Calculated properties

monoclinic hafnium trisulfide (HfS3) [P21/m, #11], two-dimensional structure, 2-layer-thick film; GLLB-SC; hole effective mass (harmonic mean over directions) 0.531 m_e
monoclinic ZnMnCl4 [C2/m, #12], two-dimensional structure, 1L; vdW-DF; net magnetization 0.8 μ_B/atom